Calculations on Sc2HfRu3Si3 (space group Amm2) with AM05 yield a volume of 15.1 Å³/atom.